First-principles data

Al(NMe2)3 adsorbed on bare cubic TaN(100), distorted, coverage 0.65 per nm², intact by vdW-DF2 (remark: the thin slab distorts; the surface is metastable, as it has a lower form) → closest bonding distance of adsorbate Al to surface N 1.88 angstrom
AlHMe2 adsorbed on TiN(111), with a full layer of NH in the places of the next N, coverage 1.08 per nm², intact by vdW-DF2 (remark: an idealized termination; at best metastable, as a reacted form is lower in r2SCAN+rVV10) → closest bonding distance of adsorbate Al to surface N 2.10 angstrom